DFT (r2SCAN) run on single interstitial Nb atom in a-Ni60Nb40, relaxed from the largest voids, site-averaged (remark: a learned potential made the glass) finished: Bader charge of Nb (at rest) = 0.76 e, Bader volume of Nb (at rest) = 14.3 Å³, magnetic moment of Nb (at rest) = 0 μB, distance from Nb to its nearest atom (at rest) = 2.44 Å